When the band of the antisymmetric C-H stretch of CH3 bonded to C (2 modes per cell) at the reacting site after the step (O)2Hf(NEtMe)2* + H2O → (O)2Hf(NEtMe)(OH)* + HNEtMe (earlier: Hf(NEtMe)4 binds at O-H and loses NEtMe as HNEtMe, then the grafted group loses NEtMe as HNEtMe to another O-H) on amorphous SiO$_2$ slab bearing 4.1 OH per square nanometer of surface (A$_{cell}$ = 1.5 nm²) is calculated with rev-vdW-DF2 (remark: not checked against measurements; one small patch, and a learned potential made the glass; the product may have lower forms), the infrared intensity (per cell, field normal to the surface) is 5.3 km/mol.
When the band of the Si-N stretch of NH2 bonded to Hf and Si (the higher in wavenumber of 2 such; 3 modes per cell) at the reacting site after the step N-H* + HfBr4 → N-HfBr3* + HBr on NH$_2$/NH-terminated β-Si$_3$N$_4$(0001) (6.0 NH$_2$ nm⁻², 6.0 NH nm⁻²) (A$_{cell}$ = 1.5 nm²) is calculated with rev-vdW-DF2 (remark: not checked against measurements; the product may have lower forms), the infrared intensity (per cell, field normal to the surface) is 100 km/mol.
We ran r²SCAN+rVV10 on the band of the torsion of OH bonded to Ga (one mode per cell) at the reacting site before the step O-H* + Si2Cl6 → O-Si(SiCl3)Cl2* + HCl (SiCl3 = trichlorosilyl) on amorphous InGaZnO4 with 6.9 OH per nm² (1.2 nm² cell) (remark: not checked against measurements; one small patch, and a learned potential made the glass) and found that its infrared intensity (per cell, field normal to the surface) is 23 km/mol.
We ran r²SCAN+rVV10 on the band of the rock of CH3 bonded to Mo and Si (mixed with the rock of CH3 bonded to Si; the highest in wavenumber of 3 such; one mode per cell) at the reacting site after the step SiHMe3 → SiMe3* + H* on bare (110)-oriented Mo (A$_{cell}$ = 1.1 nm²) (remark: not checked against measurements; the product may have lower forms) and found that its infrared intensity (per cell, field normal to the surface) is 33 km/mol.